First-principles data

| Formula | Case | Method | Remark | Principal ¹³⁹La hyperfine value (smallest in size) [MHz] | Principal ¹³⁹La hyperfine value (middle in size) [MHz] | Principal ¹³⁹La hyperfine value (largest in size) [MHz] |
|---|---|---|---|---|---|---|
| hexagonal La2O3 | Cu-for-La substitution, charge +1, spin 1/2, about C1 symmetry, nucleus: La with 7 O at 2.29 to 2.70 Å, 2.68 Å from the atom with the most spin | HSE06 | a lower, rearranged state exists; the isotropic part lacks core polarization | -38.3 | -38.4 | 44.0 |